First-principles data

the elementary step COOH* + * → COH* + O* on Mo(321) was studied in harmonic transition-state theory on optB88-vdW//rev-vdW-DF2 (remark: the same calculation in rev-vdW-DF2 missed its lab check on barriers), where its log10 kf(200 °C) in s⁻¹ equals 6.8, its log10 kf(300 °C) in s⁻¹ equals 7.8, its log10 kf(400 °C) in s⁻¹ equals 8.5 and its common logarithm of the rate constant of the back reaction in s⁻¹ per site, at 300 °C and unit coverages equals -3.1. Within transition-state theory on r²SCAN+rVV10, the reaction O-H* + Ru(tmm)(CO)3 → O-Ru(CO)3(tmm·H)* (Ru(tmm)(CO)3 = tricarbonyl(trimethylenemethane)ruthenium) at a full inhibitor layer of aniline (bound by aniline + OH* → C6H6N* + H2O; 4.5 per nm²) on non-crystalline Al2O3 with 7.2 surface OH groups per square nanometer (in-plane cell area 1.11 nm², pressure of the gas 10 Pa) (remark: not checked against measurements; from a constrained structure, not a true saddle; one patch of a glass that a learned potential made; the slab has a lower form; with estimated vibrations) is found to have a lg(A/s⁻¹) for the forward reaction of the adsorbed reactant, T = 250 °C of 12.0 and a log10 of the rate constant from the adsorbed state in s⁻¹ at 250 °C of -68.5. A neutral Ga atom on Si's site in H-covered 4H-SiC(000-1) (0.98 nm² cell) was studied in r²SCAN+rVV10 (remark: a state is metallic, and so sensitive to the k-mesh; its k-points omit Γ, so the gap may be too wide), where its computed gap of the thin slab with its surface states (with Ga in the second atomic layer) equals 0.01 eV, its computed gap of the thin slab with its surface states (with Ga in the fourth atomic layer) equals 0.01 eV and its computed gap of the thin slab with its surface states (with Ga in the sixth atomic layer) equals 0.01 eV. Within PBEsol, La-doped wurtzite AlN with La on 8.33% of cation sites, confined to alternate (0001) planes (supercell of Al44La4N48, σij = 0 for all components) is found to have a static dielectric constant perpendicular to c at fixed strain of 10.12 and a static dielectric constant parallel to c at constant strain, ε∥^S of 11.29. the gas-phase reaction WOCl4(OH2) → WOCl4 + H2O was studied in PBE0-D3(BJ) (remark: this method missed its lab check), where its bond dissociation energy at 298 K (as an enthalpy) equals 53.7 kJ mol⁻¹ and its entropy change of the reaction at 298 K and 1 bar equals 126 J/(mol K). The reaction Hf(OtBu)4 → C16H35HfO4* + H* (by C-H scission; Hf(OtBu)4 = tetrakis(tert-butoxo)hafnium) at a full inhibitor layer of acetic acid (bound by AcOH → C2H3O2* + ½ H2; 7.4 per nm²), less one molecule per cell, on W (110), bare (in-plane cell area 1.48 nm², pressure of the gas 10 Pa) was studied in transition-state theory on rev-vdW-DF2//r²SCAN+rVV10 (remark: not checked against measurements; a higher saddle may lie on the way; assumes that the H is carried off; with estimated vibrations), where its log10 of the net rate per site in s⁻¹ at 150 °C, ignoring competing reactions equals -40.4, its log10 of the net rate per site in s⁻¹ at 250 °C, ignoring competing reactions equals -34.0 and its log10 of the net rate per site in s⁻¹ at 350 °C, ignoring competing reactions equals -29.8. gaseous TeOF4 (name: tetrafluorooxotellurium) was studied in r²SCAN-D4//ωB97X-D3(BJ) (remark: this method's mean absolute error is over its lab check's limit), where its electron affinity E(optimized neutral) − E(optimized anion) equals 3.83 eV. Within scalar-relativistic LDA, an isolated pair of neutral Rb and Cs atoms (lowest electronic state found, classical scattering by the repulsive part of the potential, by centre-of-mass energy) (remark: not checked against measurements) is found to have a σm at 100 eV of 6.11 Å², a σm at 300 eV of 3.60 Å², a σm at 1000 eV of 1.88 Å² and a σm at 3000 eV of 0.992 Å².